DFT results

HSE06 predicts that GaAl₇Sb₇As (Pmm2) has a mass density of 4.318 g cm⁻³, a mean nearest-neighbour distance of 2.619 Å, a lattice constant a of 4.322 Å, a unit cell dimension b of 8.641 Å, a unit-cell parameter c of 12.21 Å and an As–neighbour distance averaged over the 4 closest atoms of 2.532 Å. PBEsol gives a (010)-oriented surface of PtNiGe₂ (P2₁/m) (7.2 Å thick film) a N(E) within ~0.2 eV of E_F of 0.504 states/eV per atom. LDA predicts that Cu₄Ge₂S₂Te₃Se (P1) has a N(E) within ~0.4 eV of E_F of 0.336 states/eV per atom. SOGGA predicts that a neutral Cu-on-W antisite in CaCuW2O8 (P-1) (36-atom cell, from the pure elements) (remark: doubtful: it includes the strain energy of another functional's geometry) has a defect formation enthalpy ΔH_f of 10.68 eV.